Relaxed structures from a DFT study of an O vacancy in amorphous In-Zn oxide (In:Zn = 1:3)

They can include metastable forms and reference structures, such as a clean host or a free molecule. Learned potentials proposed many of the starting structures, and made any amorphous part.

A periodic cell (In18O80Zn54, charge +2), relaxed in r2SCAN:
152
Lattice="12.3486 0 0 0 12.3486 0 0 0 12.3486" pbc="T T T"
O 10.136 3.845 0.017
O 3.238 5.421 0.205
In 7.215 8.536 0.249
O 7.335 10.808 0.173
In 12.327 11.609 0.184
In 5.679 2.061 0.287
O 6.067 6.653 0.402
O 11.344 9.877 0.45
O 4.603 0.206 0.487
O 7.784 1.544 0.582
In 11.558 2.296 0.562
O 0.367 7.216 0.59
O 3.231 2.613 0.702
O 0.894 1 0.935
O 9.239 7.985 0.872
O 0.439 3.88 1.381
O 3.353 8.319 1.502
Zn 3.926 4.276 1.638
O 8.265 5.301 1.647
Zn 9.9 9.753 1.649
Zn 12.249 5.686 1.677
O 5.816 3.499 1.913
Zn 6.361 5.442 1.95
Zn 1.437 8.153 1.991
Zn 9.612 3.987 2.084
Zn 6.998 10.834 2.224
Zn 8.814 1.03 2.253
In 1.736 2.493 2.349
Zn 4.036 12.144 2.28
O 10.339 2.268 2.356
O 6.895 8.785 2.384
O 8.881 11.367 2.353
Zn 9.179 6.887 2.507
In 4.91 8.313 2.866
O 10.585 5.418 3.049
O 5.223 10.891 3.006
O 2.71 0.705 3.278
O 0.572 6.755 3.321
O 1.047 9.59 3.251
O 11.734 12.194 3.331
O 3.266 3.663 3.378
O 5.092 6.218 3.432
Zn 6.738 2.825 3.502
O 10.13 9.14 3.518
Zn 1.132 11.642 3.733
O 8.01 1.487 3.917
Zn 11.331 1.641 3.929
Zn 10.206 11.2 3.899
O 0.485 2.912 4.149
Zn 8.226 8.874 4.143
In 12.308 4.98 4.338
O 8.338 6.942 4.298
Zn 3.83 2.04 4.387
In 11.886 8.302 4.379
O 7.412 4.445 4.6
Zn 3.602 5.061 4.684
Zn 6.547 6.264 4.75
Zn 2.376 9.367 4.689
Zn 9.238 5.237 4.826
O 4.2 8.846 4.814
Zn 5.292 10.586 4.926
O 5.629 2.124 5.11
O 7.01 9.796 5.254
O 1.751 5.091 5.529
O 1.753 11.103 5.532
Zn 8.652 1.511 5.7
O 10.633 1.524 5.732
O 1.106 8.427 5.844
O 9.772 11.08 5.752
Zn 1.333 3.08 5.91
O 10.822 4.755 5.856
O 2.841 1.913 6.065
O 10.724 7.706 6.058
In 6.561 3.664 6.347
O 4.585 4.504 6.295
Zn 2.763 0.027 6.504
Zn 5.758 0.796 6.513
Zn 4.699 8.123 6.549
Zn 7.955 10.87 6.497
O 4.643 11.562 6.492
Zn 1.601 6.733 6.587
O 6.197 6.821 6.617
Zn 10.282 9.388 6.788
Zn 10.902 12.253 6.878
O 8.553 3.157 6.983
Zn 0.935 10.05 6.988
O 7.61 0.369 7.061
In 10.823 3.005 7.238
Zn 10.783 6.173 7.332
Zn 7.757 7.669 7.273
Zn 3.644 3.071 7.381
O 3.295 7.003 7.497
O 0.655 3.166 7.742
O 8.529 9.358 7.729
O 11.566 10.574 7.703
O 4.973 1.763 8.097
In 4.785 5.653 8.147
O 0.311 6.42 8.109
O 8.928 6.426 8.214
O 2.024 0.106 8.322
Zn 5.047 10.805 8.252
O 11.091 1.155 8.381
O 6.405 4.22 8.422
O 4.901 8.912 8.355
Zn 1.356 4.825 8.631
O 1.601 9.303 8.729
O 10.584 4.427 8.776
O 3.251 4.241 8.904
In 8.481 4.342 8.885
Zn 0.104 8.075 9.02
Zn 3.179 8.13 9.113
In 7.68 0.563 9.19
In 0.704 1.515 9.217
Zn 3.734 0.851 9.258
O 6.641 11.067 9.362
Zn 5.723 2.789 9.607
Zn 8.259 9.98 9.566
Zn 11.023 10.709 9.604
Zn 9.444 7.411 9.815
O 8.732 2.241 9.864
Zn 5.89 8.339 9.926
In 1.927 10.967 9.926
O 4 11.367 9.88
O 5.158 6.532 10.017
O 10.97 8.757 9.989
O 9.264 11.62 10.067
Zn 10.412 1.144 10.267
O 0.075 11.847 10.38
O 2.506 1.757 10.486
O 7.794 8.335 10.515
O 6.127 1.102 10.646
O 1.137 4.948 10.631
In 11.414 4.522 10.695
O 11.916 2.464 10.757
O 7.93 4.702 10.935
O 2.755 7.957 11.009
In 2.956 3.767 11.15
O 5.144 3.627 11.246
Zn 6.144 5.341 11.188
O 10.472 6.376 11.163
In 5.632 11.369 11.301
Zn 8.491 2.893 11.715
Zn 1.664 6.483 11.715
O 5.233 9.249 11.674
Zn 11.153 8.107 12.002
Zn 4.26 7.057 12.069
O 2.131 11.048 12.086
O 10.505 0.513 12.243
Zn 9.018 5.706 12.249
Zn 8.781 12.034 12.231
Zn 2.666 0.789 12.261
Zn 3.272 9.492 12.262

A periodic cell (In18O80Zn54, charge +2), relaxed in HSE06:
152
Lattice="12.3486 0 0 0 12.3486 0 0 0 12.3486" pbc="T T T"
O 10.14 3.822 0.002
O 3.246 5.41 0.192
In 7.211 8.542 0.245
O 7.326 10.81 0.16
In 12.327 11.602 0.151
In 5.703 2.057 0.273
O 6.08 6.65 0.379
O 4.605 0.234 0.47
O 11.368 9.877 0.467
O 7.786 1.543 0.578
In 11.557 2.274 0.555
O 0.373 7.203 0.598
O 3.182 2.622 0.7
O 0.876 0.977 0.941
O 9.227 8.004 0.879
O 0.414 3.861 1.39
O 3.352 8.328 1.511
Zn 3.924 4.25 1.629
O 8.275 5.285 1.632
Zn 12.257 5.677 1.689
Zn 9.914 9.751 1.657
O 5.812 3.489 1.898
Zn 6.372 5.44 1.933
Zn 1.433 8.153 1.997
Zn 9.648 3.983 2.064
Zn 6.995 10.836 2.211
Zn 8.809 1.032 2.264
O 10.345 2.252 2.344
In 1.721 2.494 2.348
O 8.883 11.368 2.345
Zn 4.048 12.173 2.27
O 6.864 8.793 2.363
Zn 9.168 6.872 2.488
In 4.905 8.296 2.861
O 5.236 10.947 3.012
O 10.581 5.405 3.061
O 2.709 0.724 3.265
O 0.551 6.745 3.339
O 1.047 9.579 3.267
O 3.253 3.666 3.375
O 5.115 6.224 3.409
O 11.739 12.204 3.402
Zn 6.726 2.84 3.517
O 10.147 9.152 3.529
Zn 1.135 11.638 3.749
O 8.005 1.507 3.92
Zn 11.327 1.658 3.94
Zn 10.202 11.201 3.904
Zn 8.233 8.875 4.136
O 0.479 2.932 4.15
O 8.336 6.947 4.275
Zn 3.816 2.048 4.394
In 12.296 4.983 4.356
In 11.893 8.305 4.383
O 7.408 4.454 4.614
Zn 3.576 5.04 4.698
Zn 6.548 6.271 4.747
Zn 2.38 9.365 4.703
Zn 9.238 5.246 4.815
O 4.21 8.842 4.8
Zn 5.301 10.586 4.915
O 5.622 2.144 5.129
O 7.024 9.812 5.236
O 1.733 5.097 5.539
O 1.776 11.103 5.542
Zn 8.646 1.523 5.704
O 10.623 1.55 5.747
O 1.104 8.43 5.848
O 9.769 11.096 5.761
Zn 1.322 3.079 5.914
O 10.818 4.759 5.865
O 2.834 1.922 6.073
O 10.733 7.723 6.052
In 6.559 3.681 6.349
O 4.588 4.516 6.299
Zn 2.776 0.032 6.516
Zn 5.754 0.808 6.528
Zn 4.71 8.117 6.549
Zn 7.957 10.873 6.494
O 4.656 11.566 6.494
Zn 1.599 6.742 6.6
O 6.207 6.822 6.615
Zn 10.271 9.401 6.787
Zn 10.907 12.261 6.874
O 8.541 3.174 6.987
Zn 0.941 10.053 6.988
O 7.604 0.374 7.072
In 10.816 3.007 7.252
Zn 10.791 6.182 7.322
Zn 7.772 7.652 7.285
Zn 3.656 3.077 7.382
O 3.304 7.001 7.496
O 0.644 3.165 7.746
O 8.522 9.354 7.728
O 11.571 10.57 7.695
O 4.961 1.767 8.111
In 4.776 5.651 8.149
O 0.311 6.424 8.119
O 8.945 6.417 8.224
O 2.021 0.117 8.331
Zn 5.046 10.801 8.257
O 11.109 1.158 8.376
O 6.403 4.226 8.415
O 4.906 8.911 8.355
Zn 1.346 4.818 8.643
O 1.608 9.315 8.741
O 10.575 4.404 8.794
O 3.248 4.249 8.909
In 8.48 4.338 8.874
Zn 0.116 8.084 9.027
Zn 3.185 8.137 9.108
In 7.686 0.547 9.189
In 0.704 1.524 9.214
Zn 3.728 0.856 9.273
O 6.637 11.071 9.37
Zn 5.732 2.792 9.606
Zn 8.246 9.976 9.564
Zn 11.026 10.699 9.592
O 8.733 2.219 9.845
Zn 9.447 7.404 9.832
Zn 5.882 8.337 9.938
In 1.931 10.982 9.919
O 3.999 11.373 9.882
O 5.166 6.525 10.003
O 10.975 8.747 9.997
O 9.265 11.611 10.05
Zn 10.42 1.134 10.254
O 0.077 11.837 10.369
O 2.496 1.77 10.483
O 7.793 8.334 10.52
O 6.147 1.1 10.64
O 1.126 4.936 10.64
In 11.411 4.507 10.697
O 11.92 2.456 10.758
O 7.923 4.676 10.913
O 2.764 7.941 11.006
In 2.952 3.764 11.15
Zn 6.141 5.327 11.173
O 10.472 6.359 11.176
O 5.136 3.609 11.252
In 5.63 11.375 11.296
Zn 8.506 2.869 11.691
Zn 1.672 6.47 11.724
O 5.233 9.261 11.671
Zn 11.155 8.105 12.015
Zn 4.267 7.045 12.06
O 2.128 11.043 12.065
O 10.508 0.503 12.228
Zn 9.009 5.668 12.227
Zn 8.773 12.04 12.225
Zn 2.648 0.803 12.259
Zn 3.267 9.481 12.252

A periodic cell (In18O81Zn54), relaxed in r2SCAN:
153
Lattice="12.3486 0 0 0 12.3486 0 0 0 12.3486" pbc="T T T"
O 10.115 3.841 0.016
In 12.294 11.61 0.146
O 3.232 5.424 0.188
In 7.223 8.562 0.239
O 7.299 10.822 0.178
O 4.456 0.097 0.35
O 6.084 6.703 0.38
O 11.335 9.881 0.469
O 7.759 1.56 0.647
In 5.563 1.994 0.615
In 11.54 2.297 0.564
O 0.361 7.195 0.585
O 3.207 2.612 0.722
O 0.858 0.991 0.886
O 9.262 8.036 0.854
O 0.448 3.861 1.387
O 3.35 8.293 1.466
Zn 9.866 9.813 1.643
Zn 3.946 4.312 1.65
O 8.322 5.389 1.666
Zn 12.268 5.663 1.685
O 5.854 3.773 1.871
Zn 6.412 5.595 1.991
Zn 1.445 8.139 1.98
Zn 9.591 4.003 2.109
Zn 6.92 10.839 2.229
Zn 8.779 1.066 2.312
O 10.346 2.287 2.346
Zn 4.116 12.194 2.301
In 1.749 2.452 2.371
O 6.931 8.771 2.372
O 8.812 11.387 2.383
Zn 9.231 6.952 2.518
O 5.316 1.328 2.709
In 4.892 8.405 2.875
O 5.098 10.665 2.951
O 10.607 5.426 3.068
O 2.551 0.603 3.217
O 1.039 9.57 3.244
O 0.59 6.746 3.321
O 11.684 12.182 3.325
O 3.259 3.684 3.377
Zn 6.61 2.693 3.469
O 5.1 6.332 3.463
O 10.135 9.143 3.5
Zn 1.119 11.648 3.661
Zn 11.307 1.637 3.928
Zn 10.169 11.207 3.908
O 8.145 1.662 3.978
Zn 8.197 8.913 4.108
Zn 4.059 1.967 4.174
O 0.474 2.901 4.154
In 12.33 4.966 4.346
O 8.373 7 4.313
In 11.891 8.297 4.369
O 7.441 4.514 4.607
Zn 3.626 5.042 4.69
Zn 6.572 6.308 4.742
Zn 2.361 9.391 4.694
Zn 9.252 5.259 4.815
O 4.171 8.845 4.875
Zn 5.242 10.597 4.911
O 7.009 9.904 5.188
O 5.737 2.205 5.318
O 1.762 5.083 5.538
O 1.709 11.108 5.527
O 10.659 1.521 5.749
Zn 8.657 1.558 5.767
O 1.104 8.415 5.843
O 9.774 11.073 5.761
O 2.972 1.913 5.909
Zn 1.427 3.038 5.864
O 10.837 4.774 5.86
O 10.746 7.703 6.067
O 4.612 4.564 6.309
Zn 2.747 0.067 6.425
In 6.639 3.76 6.364
Zn 7.952 10.887 6.498
O 4.635 11.579 6.476
Zn 5.771 0.8 6.584
Zn 1.607 6.725 6.588
O 6.217 6.825 6.632
Zn 4.679 8.072 6.568
Zn 10.279 9.386 6.772
Zn 10.906 12.259 6.883
O 8.616 3.196 7.029
Zn 0.925 10.053 6.977
O 7.646 0.374 7.098
In 10.854 3.023 7.23
Zn 3.752 3.036 7.292
Zn 10.792 6.166 7.345
Zn 7.774 7.649 7.288
O 3.284 6.966 7.536
O 0.683 3.14 7.691
O 8.523 9.351 7.706
O 11.557 10.571 7.701
O 0.325 6.399 8.118
O 4.963 1.734 8.172
In 4.776 5.609 8.197
O 8.943 6.416 8.235
Zn 5.019 10.78 8.221
O 1.988 0.121 8.263
O 11.072 1.17 8.386
O 4.892 8.886 8.364
O 6.412 4.178 8.466
Zn 1.385 4.788 8.613
O 1.587 9.289 8.709
O 10.609 4.431 8.791
O 3.26 4.171 8.883
In 8.495 4.32 8.932
Zn 0.106 8.053 9.028
Zn 3.17 8.122 9.123
In 7.681 0.554 9.216
Zn 3.672 0.843 9.246
In 0.684 1.522 9.204
O 6.616 11.044 9.323
Zn 8.232 9.977 9.545
Zn 10.992 10.7 9.591
Zn 5.736 2.725 9.701
Zn 9.446 7.414 9.831
O 3.958 11.347 9.819
O 8.738 2.249 9.898
Zn 5.871 8.306 9.943
In 1.888 10.97 9.885
O 5.164 6.493 10.045
O 10.979 8.75 9.995
O 9.252 11.6 10.038
Zn 10.398 1.145 10.275
O 0.037 11.861 10.341
O 2.459 1.737 10.486
O 7.794 8.338 10.503
O 1.149 4.923 10.617
O 6.219 1.06 10.696
In 11.421 4.516 10.712
O 11.906 2.461 10.758
O 7.903 4.704 10.961
O 2.741 7.947 11.002
In 2.972 3.73 11.169
O 10.473 6.372 11.168
O 5.138 3.545 11.327
Zn 6.088 5.277 11.27
In 5.6 11.382 11.258
Zn 8.412 2.887 11.749
Zn 1.666 6.463 11.704
O 5.217 9.253 11.652
Zn 11.133 8.108 12.033
O 2.038 10.976 12.023
Zn 4.248 7.082 12.122
O 10.462 0.51 12.233
Zn 9.019 5.693 12.247
Zn 3.257 9.509 12.247
Zn 2.628 0.758 12.26
Zn 8.699 12.112 12.29

A periodic cell (In18O80Zn54, charge +2), relaxed in r2SCAN:
152
Lattice="12.3486 0 0 0 12.3486 0 0 0 12.3486" pbc="T T T"
Zn 2.697 0.563 0.037
O 3.142 5.289 0.097
O 7.387 10.846 0.104
In 12.288 11.594 0.068
Zn 6.674 5.225 0.259
In 7.183 8.614 0.273
O 11.146 9.898 0.264
In 5.729 1.818 0.397
In 11.687 2.307 0.425
O 0.433 7.344 0.448
O 7.915 1.551 0.468
O 4.554 12.278 0.638
O 3.142 2.497 0.655
O 5.845 6.935 0.699
O 0.882 0.9 0.987
O 9.016 7.667 1.052
O 0.556 3.908 1.332
O 3.13 8.211 1.276
Zn 4.099 4.092 1.419
Zn 0.39 5.743 1.5
Zn 9.95 9.501 1.631
O 8.08 4.971 1.673
Zn 1.313 8.441 1.83
Zn 9.864 4.035 1.917
Zn 8.989 1.134 2.13
Zn 7.087 11.078 2.071
O 10.549 2.282 2.236
O 9.006 11.501 2.222
O 5.728 2.722 2.281
In 1.797 2.486 2.376
O 6.714 9.113 2.372
In 4.793 8.113 2.464
Zn 4.038 11.8 2.481
Zn 8.887 6.577 2.739
Zn 7.208 3.743 2.958
O 0.741 9.649 3.15
O 0.253 6.724 3.2
O 2.772 0.737 3.309
O 3.328 3.781 3.268
O 5.856 11.908 3.298
O 10.183 5.162 3.441
O 9.983 9.217 3.514
O 3.939 9.915 3.499
O 11.727 12.28 3.451
Zn 6.417 1.329 3.57
Zn 1.161 11.891 3.723
O 8.225 1.989 3.782
Zn 10.202 11.236 3.81
Zn 11.373 1.739 3.94
O 4.648 6.649 3.923
Zn 7.989 9.064 3.952
O 0.559 2.959 4.173
In 12.199 4.979 4.287
In 11.792 8.351 4.333
Zn 3.849 2.231 4.38
O 8.132 7.192 4.423
Zn 2.304 9.537 4.432
Zn 3.517 5.212 4.63
O 7.243 4.645 4.652
Zn 6.344 6.41 4.708
Zn 5.207 10.662 4.765
Zn 9.176 4.593 5.108
O 5.629 2.05 5.199
O 1.692 5.202 5.42
O 6.854 9.861 5.365
O 1.781 11.207 5.433
Zn 8.693 1.667 5.676
O 1.163 8.516 5.679
O 9.714 11.223 5.68
O 10.665 1.659 5.766
Zn 1.476 3.255 5.958
O 10.958 4.761 5.995
O 2.97 2.051 6.15
O 10.585 7.804 6.055
In 6.46 3.645 6.341
O 4.533 4.548 6.346
Zn 8.602 7.24 6.377
Zn 2.762 0.141 6.479
Zn 5.631 0.671 6.521
Zn 1.622 6.842 6.481
Zn 7.95 11.089 6.468
O 4.553 11.45 6.468
O 6.528 6.881 6.633
Zn 10.949 0.009 6.808
O 8.565 3.438 6.754
Zn 10.197 9.555 6.755
O 7.598 0.577 6.943
Zn 1 10.229 6.908
Zn 6.499 8.78 6.984
In 11.021 3.081 7.317
Zn 10.905 6.15 7.412
Zn 3.82 3.068 7.614
O 8.363 9.415 7.611
O 11.559 10.663 7.581
O 0.828 3.304 7.827
O 3.017 6.543 7.849
In 5.043 6.034 7.854
O 0.328 6.504 8.01
O 1.796 0.019 8.135
O 9.058 6.461 8.116
O 5.221 1.677 8.155
O 5.07 8.782 8.333
Zn 4.932 10.752 8.252
O 11.135 1.256 8.42
O 6.38 4.329 8.428
Zn 1.765 5.07 8.61
O 1.69 9.379 8.589
Zn 0.181 8.182 8.835
O 10.497 4.349 8.873
In 8.406 4.486 8.925
Zn 3.202 8.152 8.921
In 7.126 0.997 9.072
In 0.779 1.513 9.204
O 6.599 11.282 9.226
O 3.461 3.919 9.345
Zn 8.159 10.138 9.462
Zn 11.022 10.78 9.507
Zn 4.122 1.074 9.647
Zn 9.421 7.573 9.673
O 8.562 2.316 9.798
O 11.032 8.834 9.786
In 1.952 11.074 9.83
O 3.993 11.38 9.824
O 5.276 6.355 9.987
Zn 5.955 8.188 10.003
Zn 10.137 1.062 10.063
O 9.296 11.583 10.059
Zn 5.284 4.32 10.16
O 0.076 11.863 10.312
O 1.155 5.234 10.489
O 7.851 8.46 10.516
O 2.504 1.45 10.555
In 11.507 4.676 10.625
O 5.805 1.065 10.79
O 2.955 7.937 10.816
O 0.167 2.781 10.856
O 10.549 6.544 11.016
O 7.987 4.9 11.061
In 2.341 3.55 11.289
In 5.622 11.313 11.274
Zn 1.807 6.638 11.623
O 5.285 9.265 11.607
Zn 8.506 3.036 11.68
Zn 11.372 8.208 11.699
Zn 4.353 6.714 11.76
O 10.567 0.66 12.003
O 5.499 3.818 12.021
O 2.045 10.907 12.017
Zn 3.298 9.403 12.094
Zn 8.874 12.033 12.106
Zn 9.18 5.973 12.232
O 10.265 3.945 12.285

A periodic cell (In18O80Zn54, charge +2), relaxed in HSE06:
152
Lattice="12.3486 0 0 0 12.3486 0 0 0 12.3486" pbc="T T T"
Zn 2.685 0.577 0.042
In 12.29 11.592 0.038
O 3.143 5.283 0.076
O 7.387 10.841 0.101
Zn 6.675 5.219 0.234
In 7.179 8.61 0.269
O 11.187 9.889 0.299
In 5.762 1.813 0.386
In 11.691 2.29 0.422
O 7.924 1.542 0.461
O 0.451 7.337 0.452
O 4.557 12.302 0.632
O 3.079 2.516 0.658
O 5.856 6.934 0.68
O 0.859 0.877 0.996
O 9.003 7.675 1.059
O 3.146 8.238 1.275
O 0.507 3.909 1.371
Zn 4.092 4.069 1.398
Zn 0.393 5.753 1.523
O 8.1 4.962 1.644
Zn 9.943 9.503 1.635
Zn 1.32 8.482 1.791
Zn 9.893 4.014 1.915
Zn 8.99 1.123 2.129
Zn 7.088 11.073 2.066
O 10.556 2.254 2.23
O 9.007 11.489 2.233
O 5.735 2.719 2.258
In 1.779 2.508 2.378
O 6.705 9.11 2.362
In 4.79 8.134 2.468
Zn 4.049 11.823 2.479
Zn 8.882 6.557 2.746
Zn 7.217 3.743 2.936
O 0.21 6.695 3.229
O 0.743 9.626 3.155
O 2.766 0.758 3.297
O 3.324 3.784 3.259
O 5.863 11.921 3.292
O 10.171 5.13 3.449
O 9.998 9.217 3.523
O 3.943 9.927 3.5
Zn 6.411 1.347 3.572
O 11.735 12.283 3.564
O 8.223 1.992 3.778
Zn 10.207 11.225 3.821
Zn 1.179 11.928 3.758
O 4.65 6.675 3.916
Zn 7.989 9.055 3.947
Zn 11.361 1.752 3.958
O 0.555 2.965 4.18
In 12.185 4.963 4.304
In 11.8 8.34 4.327
Zn 3.833 2.242 4.383
O 8.135 7.194 4.43
Zn 2.298 9.543 4.425
O 7.228 4.654 4.624
Zn 3.511 5.228 4.605
Zn 6.343 6.421 4.715
Zn 5.209 10.678 4.762
Zn 9.168 4.568 5.104
O 5.621 2.072 5.197
O 1.691 5.205 5.411
O 6.849 9.861 5.359
O 1.801 11.203 5.45
Zn 8.681 1.673 5.689
O 1.161 8.507 5.675
O 9.701 11.238 5.694
O 10.647 1.689 5.79
Zn 1.484 3.265 5.963
O 10.956 4.751 6.005
O 10.59 7.819 6.049
O 2.97 2.055 6.152
In 6.452 3.676 6.313
O 4.535 4.559 6.343
Zn 8.596 7.269 6.4
Zn 2.77 0.141 6.502
Zn 5.625 0.702 6.525
Zn 1.626 6.836 6.483
Zn 7.94 11.088 6.466
O 4.572 11.465 6.474
O 6.516 6.883 6.641
O 8.529 3.455 6.735
Zn 10.192 9.57 6.746
Zn 10.954 0.017 6.802
O 7.582 0.577 6.948
Zn 0.999 10.194 6.892
Zn 6.476 8.783 6.97
In 11.041 3.086 7.334
Zn 10.912 6.173 7.376
Zn 3.834 3.073 7.613
O 8.356 9.4 7.599
O 11.57 10.66 7.567
O 0.825 3.301 7.83
O 3.027 6.548 7.848
In 5.042 6.029 7.854
O 0.329 6.506 8.008
O 9.076 6.448 8.119
O 1.837 0.056 8.172
O 5.205 1.674 8.173
O 5.073 8.802 8.337
Zn 4.936 10.767 8.264
O 11.161 1.257 8.419
O 6.379 4.329 8.414
Zn 1.762 5.079 8.621
O 1.698 9.388 8.595
Zn 0.199 8.18 8.842
O 10.474 4.307 8.896
In 8.398 4.482 8.91
Zn 3.214 8.156 8.919
In 7.098 1.005 9.065
In 0.783 1.521 9.216
O 6.605 11.294 9.236
O 3.45 3.922 9.346
Zn 8.155 10.133 9.455
Zn 11.043 10.755 9.496
Zn 4.112 1.058 9.664
Zn 9.427 7.552 9.69
O 8.548 2.286 9.783
O 11.047 8.812 9.798
In 1.958 11.081 9.825
O 3.996 11.372 9.843
Zn 10.129 1.038 10.036
O 5.278 6.356 9.971
Zn 5.959 8.188 10.001
O 9.322 11.55 10.058
Zn 5.272 4.322 10.152
O 0.086 11.853 10.3
O 1.132 5.227 10.493
O 7.854 8.456 10.517
O 2.499 1.468 10.565
In 11.494 4.662 10.625
O 5.808 1.056 10.794
O 2.958 7.926 10.813
O 0.171 2.782 10.866
O 7.991 4.886 11.043
O 10.55 6.527 11.039
In 2.332 3.555 11.279
In 5.627 11.316 11.279
Zn 1.811 6.626 11.619
O 5.297 9.275 11.601
Zn 8.525 3.022 11.656
Zn 11.373 8.2 11.714
Zn 4.356 6.715 11.757
O 10.574 0.654 11.987
O 5.494 3.804 12.016
O 2.043 10.905 12
Zn 3.308 9.403 12.073
Zn 8.875 12.027 12.081
Zn 9.179 5.95 12.242
O 10.271 3.921 12.278

A periodic cell (In18O81Zn54), relaxed in r2SCAN:
153
Lattice="12.3486 0 0 0 12.3486 0 0 0 12.3486" pbc="T T T"
Zn 2.704 0.503 0.032
O 7.427 10.838 0.109
In 12.283 11.568 0.06
Zn 6.814 5.263 0.187
O 10.93 10.008 0.17
O 3.667 5.06 0.26
In 7.226 8.621 0.258
O 7.853 1.46 0.447
In 5.595 1.745 0.418
In 11.751 2.32 0.404
O 10.853 4.74 0.356
O 0.435 7.213 0.429
O 5.947 6.912 0.682
O 4.563 12.138 0.677
O 3.455 2.348 0.761
O 0.896 0.891 1.009
O 0.97 3.752 0.989
O 9.038 7.682 1.082
Zn 0.14 5.525 1.26
O 3.161 8.142 1.261
Zn 9.908 9.575 1.648
Zn 4.288 4.028 1.746
O 8.062 4.954 1.724
Zn 9.818 4.093 1.919
Zn 1.332 8.122 1.876
Zn 9.007 1.111 2.045
O 10.546 2.349 2.14
Zn 7.062 11.096 2.062
O 5.8 2.769 2.278
O 8.969 11.506 2.334
In 1.901 2.407 2.359
In 4.84 8.051 2.422
O 6.711 9.118 2.353
Zn 4.021 11.692 2.484
Zn 8.857 6.563 2.746
Zn 7.302 3.715 3.016
O 0.193 6.609 3.06
O 0.69 9.499 3.054
O 2.788 0.673 3.332
O 5.83 11.91 3.317
O 3.338 3.661 3.428
O 10.135 5.149 3.527
O 9.952 9.208 3.508
O 3.951 9.855 3.478
O 11.703 12.274 3.472
Zn 6.422 1.324 3.574
O 8.249 1.95 3.761
O 4.655 6.532 3.843
Zn 1.142 11.952 3.767
Zn 11.352 1.767 3.867
Zn 7.96 9.078 3.94
Zn 10.173 11.219 3.888
O 0.563 2.964 4.079
In 12.198 4.976 4.284
In 11.732 8.257 4.261
Zn 2.255 9.476 4.279
O 8.086 7.203 4.413
Zn 3.816 2.083 4.496
O 7.242 4.617 4.71
Zn 3.529 5.166 4.713
Zn 6.326 6.368 4.717
Zn 5.152 10.654 4.785
O 5.628 1.984 5.23
Zn 9.194 4.589 5.185
O 6.808 9.86 5.33
O 1.682 5.182 5.437
O 1.831 11.164 5.375
O 1.168 8.377 5.53
Zn 8.698 1.632 5.684
O 10.678 1.712 5.703
O 9.722 11.192 5.753
Zn 1.472 3.257 5.963
O 11.021 4.771 6.027
O 10.585 7.829 6.034
O 2.884 1.969 6.205
Zn 8.588 7.327 6.346
In 6.47 3.582 6.365
O 4.526 4.471 6.39
Zn 7.939 11.057 6.458
O 4.514 11.391 6.515
Zn 2.687 0.029 6.607
Zn 5.604 0.604 6.568
Zn 1.58 6.804 6.559
O 6.443 6.871 6.609
Zn 11 0.065 6.704
O 8.61 3.399 6.749
Zn 0.98 10.022 6.693
O 7.571 0.556 6.947
Zn 6.429 8.771 6.959
Zn 10.29 9.538 6.995
In 11.042 3.094 7.335
Zn 10.909 6.198 7.421
O 11.784 10.858 7.459
O 8.248 9.393 7.554
Zn 3.788 2.995 7.662
O 0.855 3.313 7.868
In 5.061 5.974 7.9
O 3.022 6.459 7.87
O 8.993 6.442 8.027
O 0.322 6.542 8.095
O 5.13 1.588 8.196
O 1.877 9.382 8.264
Zn 4.825 10.696 8.329
O 2.143 0.2 8.437
O 11.146 1.254 8.37
O 6.435 4.266 8.408
O 5.077 8.74 8.359
Zn 1.805 5.02 8.695
O 10.526 4.447 8.83
In 8.442 4.509 8.929
Zn 3.212 8.13 8.851
Zn 0.112 8.285 8.878
O 10.62 9.04 8.966
In 7.048 0.953 9.108
O 6.538 11.241 9.239
In 0.745 1.526 9.296
O 3.507 3.925 9.376
Zn 8.174 10.166 9.41
Zn 11 10.935 9.377
Zn 9.347 7.652 9.534
Zn 3.835 0.889 9.598
O 8.483 2.33 9.767
In 1.799 10.759 9.866
O 5.417 6.261 10.01
O 3.879 11.199 9.955
O 9.249 11.73 9.965
Zn 10.198 1.292 10.13
Zn 5.302 4.226 10.135
Zn 5.911 8.157 10.055
O 0.077 11.901 10.292
O 7.828 8.497 10.496
In 11.507 4.829 10.598
O 1.231 5.196 10.618
O 0.673 8.908 10.6
O 2.358 1.681 10.732
O 11.82 2.697 10.699
O 5.645 0.99 10.787
O 10.654 6.826 10.791
O 3.209 7.856 10.777
O 8.371 4.915 11.113
Zn 1.514 7.105 11.175
In 5.608 11.264 11.288
Zn 8.006 2.982 11.578
In 2.516 3.664 11.555
Zn 11.506 8.366 11.705
O 5.309 9.239 11.684
O 6.076 3.621 11.775
Zn 4.357 6.654 11.816
Zn 8.888 12.009 11.989
O 10.57 0.627 12.106
Zn 3.28 9.38 12.103
O 2.04 10.938 12.102
Zn 9.455 6.173 12.209
